Crystal, Symmetry, System, Method, Remark, Result
tetragonal FeCo₂Ni, "P4/mmm, no. 123", in the FePt₂Ni lattice, DFT-PBE, -, total magnetic moment per atom 1.80 μ_B/atom
Rb2PbClF6, Fm-3m, -, PET-MAD-S 1.6 (machine-learned potential), without LO-TO splitting, maximum zone-center phonon frequency (no LO-TO splitting) 494 1/cm
hcp lanthanum, -, -, DFT-PBEsol, -, avg. Fermi velocity v_F 3.585 10⁵ m/s
cubic Ta₆AuAg, "Pm3̄, no. 200", -, DFT-PBE, -, density of states N(E) averaged over approximately E_F ± 0.2 eV 1.382 states/eV per atom
monoclinic WSeTe, "Pm, no. 6", -, DFT (LDA), doubtful: it includes the strain energy of another functional's geometry, E_f -0.29 eV/atom
monoclinic CsInSe₃, "P2₁/c, no. 14", in the CsInTe₃ lattice, DFT-PBEsol, -, theoretical E_g 1.46 eV
trigonal ordered Hf₀.₂Ti₀.₈Se₂, "P3̄m1, no. 164", -, optB88-vdW, -, density of states N(E) averaged over approximately E_F ± 0.4 eV 0.273 states/eV per atom
monoclinic KSbSe₂, "P2/c, no. 13", +3% [001] uniaxial strain, HSE06@PBE, -, theoretical E_g 1.83 eV
tetragonal Sr₂TiNbO₆, "P4/mmm, no. 123", -, DFT-r2SCAN, -, lattice constant a 3.982 Å; lattice constant c 7.954 Å; crystallographic density D_x 5.425 g cm⁻³; mean nearest-neighbour distance 2.135 Å
trigonal ordered MoS₀.₅Se₁.₅, "P3m1, no. 156", -, PBE+D3(BJ), -, theoretical lowest direct bandgap 1.188 eV
spinel Lu₂CdSe₄, -, "+1.5% (110) biaxial strain, out-of-plane dimension fixed", HSE06@PBE, -, theoretical E_g 1.45 eV
rhombohedral PdAu, "R3̄m, no. 166", biaxially strained by -0.5% in the (101̄0) plane, r2SCAN+rVV10, -, density of states N(E) averaged over approximately E_F ± 0.2 eV 0.578 states/eV per atom; avg. Fermi velocity v_F 5.492 10⁵ m/s; energy relative to the unstrained structure 0.593 meV/atom; average in-plane stress (tensile positive) -1.172 GPa